Computed values

compound  space group  functional  result
Be5MnTe6  Cm, No. 8  HSE06  average distance between Be and its 4 nearest neighbours 2.458 Å; average distance between Mn and its 4 nearest neighbours 2.693 Å
BeHg2Mg2Se3Te2  Cm, No. 8  r2SCAN  average distance between Be and its 4 nearest neighbours 2.388 Å; average distance between Mg and its 4 nearest neighbours 2.672 Å